We ran r²SCAN on Mo2WNb (Fm-3m) and found that its density of electronic states at εF is 0.49 per eV per atom. When Ga9Au2Ca3 (Immm) is calculated with r²SCAN, the density of electronic states at εF is 0.23 per eV per atom. When Sn3AuPt4Ba2 (P-4m2) is calculated with r²SCAN, the density of electronic states at εF is 0.49 per eV per atom. We ran r²SCAN on Pt4Pd5 (I4/mmm) and found that its density of electronic states at εF is 1.41 per eV per atom. We ran r²SCAN on Al2Sc6CO (Fm-3m) and found that its density of electronic states at εF is 0.49 per eV per atom. We ran r²SCAN on Sn2Ni2La (P21/m) and found that its density of electronic states at εF is 0.61 per eV per atom. When Ga4Zn3Mg4 (P2/m) is calculated with r²SCAN, the density of electronic states at εF is 0.27 per eV per atom. When Pd3NiTiZr2As4 (Pm) is calculated with r²SCAN, the density of electronic states at εF is 0.14 per eV per atom.